Relaxed structures from a DFT study of these cases:
- bulk polar (Pca21) Hf0.5Zr0.5O2; ordered alloy, stress-free
- bulk bcc Mo; stress-free
- a shorted capacitor of polar (Pca21) Hf0.5Zr0.5O2 (001) between Mo(110) electrodes; 8 cation planes thick, ordered alloy, bcc Mo strained to fit the film, abrupt single-domain model

They can include metastable forms, forms that only their symmetry keeps from distorting, and reference structures, such as a clean host or a free molecule. Many lattices were held, and may come from another functional. Learned potentials proposed many of the starting structures, and made any amorphous part.

A periodic stack of film and electrode (24 Hf, 44 Mo, 96 O, 11 Ta and 24 Zr atoms), relaxed in r2SCAN+rVV10 with its third lattice vector free:
199
Lattice="5.2453 0 0 0.0046 15.1053 0 1.4989 2.4996 31.8295" pbc="T T T"
Hf 5.128 4.996 0.038
O 0.805 1.575 0.582
O 3.415 5.983 0.632
O 3.411 11.026 0.659
O 0.785 11.616 0.747
O 3.488 0.966 0.785
O 0.844 6.583 0.82
O 1.44 3.948 1.074
O 4.031 8.581 1.139
O 4.073 3.6 1.192
O 1.392 9.063 1.158
O 4.031 13.611 1.177
O 1.39 14.103 1.179
Hf 0.183 2.558 2.408
Zr 2.768 4.995 2.433
Zr 2.793 10.038 2.434
Hf 0.179 7.679 2.47
Hf 0.186 12.681 2.457
Zr 2.815 15 2.49
O 1.935 1.616 3.14
O 4.572 0.931 3.23
O 4.535 5.987 3.172
O 1.916 6.663 3.221
O 4.56 11.015 3.207
O 1.937 11.709 3.205
O 1.181 3.964 3.649
O 3.827 3.618 3.691
O 3.85 8.655 3.705
O 1.218 9.034 3.717
O 3.878 13.659 3.739
O 1.228 14.05 3.738
Zr 2.47 2.603 4.962
Hf 5.08 4.955 4.951
Zr 2.468 7.654 4.998
Hf 5.086 9.997 4.99
Zr 2.468 12.681 5.019
Hf 5.095 15.018 5.012
O 3.324 0.896 5.687
O 0.706 1.609 5.705
O 3.339 5.941 5.682
O 0.697 6.644 5.709
O 3.339 10.978 5.714
O 0.709 11.677 5.746
O 4.047 3.586 6.23
O 1.402 3.982 6.21
O 4.046 8.629 6.256
O 1.399 9.02 6.254
O 4.044 13.656 6.277
O 1.4 14.05 6.28
Hf 5.424 2.622 7.498
Zr 2.797 4.963 7.496
Hf 5.423 7.65 7.509
Zr 2.794 10.005 7.53
Hf 5.427 12.697 7.542
Zr 2.806 15.044 7.537
O 4.576 0.921 8.225
O 1.941 1.655 8.196
O 4.557 5.965 8.229
O 1.941 6.682 8.196
O 4.558 11.011 8.269
O 1.931 11.706 8.259
O 3.863 3.594 8.767
O 1.219 3.997 8.761
O 3.866 8.639 8.791
O 1.219 9.023 8.783
O 3.871 13.667 8.806
O 1.23 14.061 8.818
Zr 2.454 2.618 10.043
Hf 5.074 4.948 10.03
Zr 2.468 7.637 10.038
Hf 5.097 9.992 10.046
Zr 2.473 12.699 10.082
Hf 5.084 15.034 10.062
O 3.298 0.877 10.704
O 0.673 1.646 10.716
O 3.318 5.93 10.727
O 0.681 6.667 10.725
O 3.356 10.991 10.792
O 0.717 11.668 10.824
O 4.024 3.583 11.303
O 1.377 4.004 11.3
O 4.05 8.641 11.328
O 1.413 9.019 11.312
O 4.045 13.654 11.339
O 1.397 14.058 11.361
Hf 5.43 7.631 12.544
Hf 5.424 2.631 12.565
Zr 2.8 4.949 12.579
Zr 2.806 9.996 12.577
Hf 5.435 12.699 12.596
Zr 2.82 15.08 12.594
O 1.981 1.721 13.145
O 4.58 5.939 13.237
O 1.947 6.698 13.211
O 4.637 15.968 13.184
O 1.955 11.714 13.315
O 4.55 11.029 13.436
O 3.877 3.561 13.835
O 1.227 4.022 13.843
O 1.24 9.018 13.839
O 3.875 8.618 13.877
O 3.921 13.649 13.868
O 1.255 14.066 13.92
Zr 2.403 2.651 15.102
Hf 5.03 4.943 15.098
Zr 2.417 7.561 15.111
Hf 5.094 9.864 15.102
Zr 2.476 12.775 15.097
Hf 5.031 15.085 15.122
O 3.194 15.938 15.51
O 5.85 1.717 15.565
O 3.219 5.829 15.632
O 5.853 6.661 15.805
O 1.115 11.406 15.896
O 3.818 11.255 16.189
O 3.942 3.549 16.392
O 1.232 4.047 16.415
O 3.887 8.648 16.423
O 1.294 8.946 16.393
O 3.905 13.735 16.428
O 1.261 13.936 16.469
Hf 5.223 12.459 17.295
Hf 5.368 2.609 17.566
Zr 2.704 10.094 17.552
Zr 2.72 15.143 17.598
Zr 2.76 4.761 17.679
Hf 5.386 7.684 17.672
O 2.095 1.975 17.837
O 4.726 15.813 17.84
O 3.933 6.34 18.146
O 1.305 6.176 18.64
O 1.442 11.628 18.646
O 1.723 8.759 18.878
Ta 2.098 2.102 19.945
Ta 4.951 15.713 19.906
Ta 5.884 10.232 20.144
Ta 3.077 11.737 20.122
Ta 3.99 6.161 20.173
Ta 3.518 8.923 20.225
Ta 5.539 12.983 20.173
Ta 4.439 3.406 20.313
Ta 1.511 4.793 20.308
Ta 1.124 7.489 20.428
Ta 2.592 14.475 20.401
Mo 5.891 2.679 22.466
Mo 3.023 4.08 22.504
Mo 5.408 5.451 22.547
Mo 4.918 8.24 22.526
Mo 2.09 9.618 22.48
Mo 4.481 10.955 22.461
Mo 1.618 12.299 22.456
Mo 4.041 13.709 22.466
Mo 1.128 15.11 22.47
Mo 3.522 16.459 22.471
Mo 2.558 6.842 22.554
Mo 2.086 2.032 24.637
Mo 3.05 11.646 24.638
Mo 5.432 13.017 24.629
Mo 2.557 14.376 24.629
Mo 4.944 15.764 24.625
Mo 4.453 3.395 24.669
Mo 1.588 4.756 24.671
Mo 3.987 6.145 24.681
Mo 6.384 7.538 24.677
Mo 3.503 8.916 24.693
Mo 5.895 10.28 24.668
Mo 5.88 2.718 26.844
Mo 2.531 6.798 26.84
Mo 3.978 13.687 26.797
Mo 6.396 15.079 26.796
Mo 3.516 16.433 26.8
Mo 3.028 4.105 26.874
Mo 5.412 5.422 26.883
Mo 4.918 8.196 26.867
Mo 2.093 9.631 26.881
Mo 4.463 10.986 26.858
Mo 1.589 12.326 26.876
Mo 4.923 15.65 28.85
Mo 6.43 7.522 28.94
Mo 3.608 8.856 28.889
Mo 5.388 13.108 28.948
Mo 2.178 17.176 28.871
Mo 4.511 3.292 29.097
Mo 1.453 4.611 29.135
Mo 3.945 6.036 29.051
Mo 5.871 10.176 29.113
Mo 3.036 11.803 29.063
Mo 2.468 14.366 29.06
O 2.847 7.491 30.309
O 5.649 6.206 30.44
O 4.887 11.683 30.439
O 2.221 15.944 30.581
O 4.814 16.809 30.609
O 2.133 10.831 30.656
Zr 3.945 10.148 31.745
Zr 3.929 15.2 31.749
Hf 6.563 17.48 31.734
Zr 4.086 5.023 31.797
Hf 6.579 12.499 31.771

A periodic stack of film and electrode (24 Hf, 44 Mo, 96 O, 11 Ta and 24 Zr atoms), relaxed in r2SCAN+rVV10 with its third lattice vector free:
199
Lattice="5.2453 0 0 0.0046 15.1053 0 1.3308 -2.4402 31.8037" pbc="T T T"
Zr 2.55 7.599 0.031
Hf 5.082 10.074 0.059
O 3.43 0.985 0.64
O 0.783 6.658 0.611
O 0.797 1.583 0.733
O 0.824 11.703 0.715
O 3.466 6.02 0.763
O 3.438 11.041 0.869
O 1.459 14.099 1.027
O 1.412 9.049 1.126
O 4.103 13.662 1.116
O 4.033 3.567 1.158
O 1.377 4.073 1.16
O 4.063 8.647 1.222
Zr 2.803 -0.025 2.406
Hf 0.185 2.636 2.459
Zr 2.816 4.949 2.493
Hf 0.19 7.626 2.461
Zr 2.801 9.997 2.54
Hf 0.182 12.686 2.453
O 1.955 6.677 3.144
O 4.564 0.947 3.169
O 1.946 1.653 3.164
O 4.589 5.96 3.211
O 4.578 11.02 3.246
O 1.919 11.7 3.204
O 3.885 3.591 3.725
O 1.239 3.992 3.724
O 3.879 8.621 3.745
O 1.213 9.002 3.716
O 3.853 13.688 3.673
O 1.219 14.072 3.657
Hf 5.09 -0.076 4.966
Zr 2.474 2.601 5.011
Hf 5.102 4.944 5.014
Zr 2.479 7.63 5.015
Hf 5.105 9.987 5.021
Zr 2.485 12.688 4.987
O 3.337 0.886 5.666
O 0.701 1.617 5.689
O 3.332 5.914 5.675
O 0.708 6.648 5.708
O 3.343 10.969 5.695
O 0.729 11.677 5.731
O 4.062 13.65 6.233
O 1.413 14.058 6.227
O 4.046 3.574 6.261
O 1.402 3.98 6.258
O 4.052 8.613 6.272
O 1.413 9.013 6.258
Zr 2.815 -0.07 7.523
Hf 5.436 2.615 7.528
Zr 2.811 4.954 7.54
Hf 5.439 7.65 7.535
Zr 2.813 9.999 7.538
Hf 5.444 12.696 7.519
O 4.59 0.903 8.202
O 1.964 1.658 8.175
O 4.584 5.945 8.214
O 1.962 6.688 8.194
O 4.579 10.999 8.245
O 1.947 11.707 8.235
O 3.888 3.581 8.788
O 1.241 3.995 8.788
O 3.885 8.627 8.799
O 1.244 9.026 8.792
O 3.889 13.653 8.777
O 1.246 14.061 8.778
Hf 5.094 -0.081 10.047
Zr 2.464 2.613 10.062
Hf 5.088 4.948 10.056
Zr 2.475 7.634 10.064
Hf 5.107 9.984 10.05
Zr 2.491 12.688 10.066
O 3.307 0.864 10.671
O 0.68 1.647 10.698
O 3.314 5.908 10.701
O 0.678 6.682 10.713
O 3.371 10.977 10.781
O 0.729 11.665 10.8
O 4.025 3.576 11.317
O 1.382 4.005 11.316
O 4.055 8.628 11.329
O 1.407 9.024 11.331
O 4.058 13.642 11.315
O 1.407 14.056 11.305
Zr 2.816 -0.037 12.573
Hf 5.437 2.637 12.574
Zr 2.814 4.949 12.6
Hf 5.438 7.642 12.578
Zr 2.821 9.978 12.587
Hf 5.463 12.696 12.585
O 1.99 1.713 13.143
O 4.639 0.864 13.151
O 4.606 5.916 13.197
O 1.982 6.731 13.164
O 1.976 11.705 13.265
O 4.526 11.064 13.497
O 1.291 -1.054 13.821
O 3.898 3.551 13.847
O 3.944 13.662 13.834
O 1.245 4.023 13.854
O 3.903 8.628 13.864
O 1.261 9.043 13.883
Hf 5.081 -0.041 15.052
Zr 2.413 2.648 15.12
Hf 5.038 4.941 15.109
Zr 2.424 7.561 15.105
Hf 5.104 9.906 15.149
Zr 2.593 12.687 15.077
O 3.243 0.845 15.521
O 5.868 1.694 15.585
O 3.206 5.806 15.572
O 5.847 6.703 15.681
O 1.061 11.486 15.794
O 1.382 -1.141 16.251
O 3.83 11.225 16.339
O 3.934 3.531 16.41
O 1.226 4.051 16.424
O 3.922 8.608 16.365
O 4.028 13.744 16.434
O 1.34 8.945 16.502
Hf 5.468 12.575 17.365
Zr 2.72 0.038 17.54
Hf 5.369 2.609 17.599
Zr 2.764 4.775 17.694
Hf 5.321 7.662 17.658
Zr 2.789 9.894 17.676
O 4.615 0.785 17.947
O 2.04 1.929 17.85
O 4.097 6.171 18.054
O 1.461 6.314 18.431
O 1.692 11.452 18.41
O 1.177 -1.106 18.672
Mo 2.027 2.263 19.997
Mo 5.958 10.301 20.042
Mo 4.735 0.83 20.061
Mo 3.059 11.786 20.141
Mo 4.361 3.551 20.182
Mo 1.429 4.909 20.151
Mo 4.017 6.296 20.166
Mo 1.313 7.672 20.153
Mo 3.696 8.996 20.159
Mo 2.433 -0.577 20.306
Mo 5.276 13.133 20.282
Mo 3.943 -1.276 22.325
Mo 1.054 0.141 22.297
Mo 3.452 1.503 22.278
Mo 5.852 2.843 22.275
Mo 2.977 4.233 22.301
Mo 5.389 5.612 22.316
Mo 2.536 6.96 22.314
Mo 4.951 8.338 22.317
Mo 2.071 9.734 22.296
Mo 4.466 11.062 22.298
Mo 1.575 12.42 22.321
Mo 2.512 -0.578 24.483
Mo 4.887 0.795 24.473
Mo 2.04 2.175 24.463
Mo 4.412 3.539 24.484
Mo 1.551 4.903 24.489
Mo 3.956 6.279 24.502
Mo 1.104 7.649 24.494
Mo 3.488 9.015 24.494
Mo 5.876 10.378 24.494
Mo 3.02 11.763 24.496
Mo 5.395 13.124 24.484
Mo 1.122 0.067 26.614
Mo 3.49 1.458 26.638
Mo 5.829 2.859 26.645
Mo 3.96 -1.294 26.66
Mo 2.97 4.229 26.682
Mo 5.346 5.564 26.703
Mo 2.5 6.934 26.673
Mo 4.897 8.328 26.659
Mo 2.06 9.722 26.682
Mo 4.439 11.079 26.685
Mo 1.602 12.445 26.672
Ta 2.043 2.141 28.768
Ta 5.388 -1.938 28.869
Ta 2.498 -0.588 28.948
Ta 4.94 0.72 28.858
Ta 6.286 7.62 28.86
Ta 3.508 8.976 28.882
Ta 5.934 10.441 28.942
Ta 4.385 3.429 29.009
Ta 3.861 6.187 28.957
Ta 3.062 11.76 29.024
Ta 1.473 4.794 29.056
O 2.68 7.647 30.292
O 5.288 8.977 30.282
O 5.524 6.314 30.403
O 4.833 11.737 30.375
O 2.018 0.972 30.478
O 4.599 1.848 30.557
Zr 3.775 0.209 31.749
Hf 6.397 2.528 31.709
Hf 6.444 12.658 31.739
Zr 3.893 10.203 31.755
